Computed values

crystal  space group  method  shear modulus G [GPa]  Young's modulus [GPa]
orthorhombic Ni$_5$ZnAl$_2$  Pbam  r2SCAN+rVV10  93  241
Ca5Au2  C2/c  r²SCAN  12  32
double perovskite Ca$_2$MnReO$_6$  P2$_1$/c  r2SCAN+U  66  170
rhombohedral GaAlO$_3$  R32  r²SCAN  129  330
CaGa2S4  R-3m  r2SCAN+rVV10  21  54
triclinic Fe$_{32}$O$_{35}$  P1  r2SCAN+U  56  149
tetragonal TbFeSi  P4/nmm  r²SCAN  48  123
LaAgTe2  P21/c  r²SCAN  21  55
Pr2TiO5  Pnma  r2SCAN+rVV10  57  150
C14 Laves phase TiFe2  P63/mmc  r²SCAN  87  218
tetragonal ordered Hf$_{0.2}$Zr$_{0.8}$C  I4/mmm  r²SCAN  176  422
tetragonal silver orthogermanate  P4$_2$/n  r²SCAN  10  29
tetragonal Y$_2$Zr$_3$Si$_4$  P4$_1$2$_1$2  r²SCAN  76  188
tetragonal PrCoSb$_2$  P4/nmm  r²SCAN  40  102
orthorhombic HfFeAl  Amm2  r²SCAN  88  216
spinel mercury chromite  -  r²SCAN  51  140